Calculated properties

PSI3 (P21/m); optB86b-vdW; ρ_calc 3.76 g/cm^3; energy above the convex hull of competing phases 58 meV/atom
RhBeAl (Pnma); r2SCAN; ρ_calc 6.26 g/cm^3; energy above the convex hull of competing phases 248 meV/atom; atomization energy per atom 4.90 eV atom⁻¹; density of states at the Fermi energy 0.26 per eV per atom
LiOsAlSi (F-43m); PBE; ρ_calc 7.98 g/cm^3; atomization energy per atom 4.81 eV atom⁻¹; density of states at the Fermi energy 0.59 per eV per atom
GdGa3 (Pm-3m); r2SCAN; ρ_calc 7.83 g/cm^3; energy above the convex hull of competing phases 57 meV/atom; atomization energy per atom 3.65 eV atom⁻¹; density of states at the Fermi energy 0.42 per eV per atom
LiBaAs (P-6m2); r2SCAN; ρ_calc 4.46 g/cm^3; energy above the convex hull of competing phases 44 meV/atom; atomization energy per atom 3.30 eV atom⁻¹
Cs3NiO2(O2)2 (C2/c); r2SCAN+U; ρ_calc 3.99 g/cm^3
SiB2O5 (P21); PBE; ρ_calc 2.69 g/cm^3; energy above the convex hull of competing phases 85 meV/atom; atomization energy per atom 6.52 eV atom⁻¹
Pt7Cu (Fm-3m); PBE; ρ_calc 19.49 g/cm^3; energy above the convex hull of competing phases -29 meV/atom; atomization energy per atom 5.36 eV atom⁻¹; density of states at the Fermi energy 1.28 per eV per atom; vs experiment: density = 19.958 g/cm³ (kitagohaite, Ca7Ge type, calculated from X-ray cell)
NiPdPt (Imm2); PBE; ρ_calc 14.10 g/cm^3; energy above the convex hull of competing phases 45 meV/atom; atomization energy per atom 4.69 eV atom⁻¹; density of states at the Fermi energy 1.60 per eV per atom
CoV2O6 (I4/mmm); r2SCAN+U; ρ_calc 1.74 g/cm^3; energy above the convex hull of competing phases 39 meV/atom
Na2SrSe2 (P-3m1); r2SCAN+rVV10; ρ_calc 3.54 g/cm^3; energy above the convex hull of competing phases 20 meV/atom; atomization energy per atom 3.61 eV atom⁻¹
MnSeO4 (Cmcm); r2SCAN+rVV10; ρ_calc 4.28 g/cm^3; energy above the convex hull of competing phases 218 meV/atom; atomization energy per atom 4.16 eV atom⁻¹; vs experiment: density = 4.175 g/cm³ (α, NiSO4 type, X-ray density)